Tm3RuZn2 in P4/mmm, no. 123, V_Tm[0] / r2SCAN meta-GGA (remark: 4f moments left out) / change in total supercell magnetisation on introducing a vacancy: 0.00 Bohr magnetons
Na2ZnSe2 in Ibam, neutral Se vacancy / r2SCAN+rVV10 / change in total supercell magnetisation on introducing a vacancy: 0.00 Bohr magnetons